{"formula": "dehydrated a-SiO₂ (strained, exposed Si sites, 1.4 free OH nm⁻²)", "case": "reacted acetylacetone (enol) (split into C5H7O2 (on Si) and H (on O)), adsorption density 0.69 nm⁻²", "xc": "r²SCAN on r²SCAN+rVV10 geometries", "remark": "one small patch, and a learned potential made the glass; the surface is metastable, as it has a lower form; other products may be lower", "adsorbate-induced VL shift vs. the surface before adsorption [eV]": -0.96}
{"formula": "hydroxylated α-Al₂O₃(0001) (15.3 bridging OH/nm²)", "case": "adsorbed product of the step O-MoF5* + H2O → O-MoF4(OH)* + HF (earlier: MoF6 binds at O-H and loses F as HF), adsorption density 0.73 nm⁻²", "xc": "r²SCAN on r²SCAN+rVV10 geometries", "remark": "the product may have lower forms", "adsorbate-induced VL shift vs. the surface before adsorption [eV]": 1.12}